First-principles data

At the rev-vdW-DF2//r²SCAN+rVV10 level, the etch step (*O)2GeF2 + H2O(g) → (*O)GeF2(OH) + *OH (H2O breaking the Ge-O back bond; once the site has reacted with 1 HF; Ge in place of the reacting Si atom) on hydroxylated (101) face of α-cristobalite (SiO2) bearing 4.9 Q³ silanols per nm² (1.63 nm² cell) (remark: r2SCAN+rVV10 missed its lab check on barriers) shows an energy barrier from the adsorbed reactants to the transition state of 0.60 eV, a relative TS energy (separated reactants = 0) of 0.11 eV, a reverse activation energy of 0.16 eV and an effective barrier (largest energy rise from an earlier to a later state along the pathway) of 0.60 eV.